First-principles data

r²SCAN run on InP in No. 216, ordered alloy formed by replacing 1 out of every 8 In atoms with Mg, neutral In7MgP8 cell of symmetry F-43m (remark: good to about 1 Å³) finished: volume change per Mg atom (from the pure host) = -3.2 Å³